Simulation summary

| Formula | Space group | System | Functional | Remark | Specific surface energy [J m-2] |
|---|---|---|---|---|---|
| AgMgGaTe3 | No. 8 | (010) slab | DFT (r2SCAN) | - | 0.28 |
| Cd2ZnSe3 | No. 44 | (130) slab | r²SCAN+rVV10 | - | 0.60 |
| Th5SiS4 | No. 71 | (105) slab | DFT (r2SCAN) | - | 0.90 |
| MgRh2S4 | No. 227 | (100) slab, differently terminated | DFT (r2SCAN) | may be polar | 1.05 |
| SrW2O6 | No. 12 | (021) slab | DFT (r2SCAN) | - | 0.96 |
| CaNi4P2 | No. 136 | (100) slab, without spin polarization | DFT (r2SCAN) | - | 1.60 |
| In2PbTe | No. 122 | (110) slab | r²SCAN+rVV10 | - | 0.37 |
| Al5As3Se3 | Pmm2 | (110) surface | DFT (r2SCAN) | - | 0.86 |
| TlFe2Cl6 | No. 162 | (10-12) slab | DFT (r2SCAN) | - | 0.10 |
| double perovskite Gd2ZnTiO6 | - | (100) slab | DFT (r2SCAN) | - | 1.35 |
| Sr2Y3Te6 | No. 12 | (10-1) slab | r²SCAN+rVV10 | - | 0.52 |
| Nb2Cr2C3 | No. 63 | (130) slab | DFT (r2SCAN) | - | 1.97 |
| Ti2AlGe3 | No. 38 | (115) slab | r²SCAN+rVV10 | - | 1.65 |
| CuAl2-type dichromium boride | - | (211) slab, without spin polarization | DFT (r2SCAN) | - | 3.63 |
| YScO2(O2) | Cm | (11-1) surface | DFT (r2SCAN) | - | 0.91 |
| BeZnGe2As4 | No. 82 | (121) slab | DFT (r2SCAN) | - | 0.83 |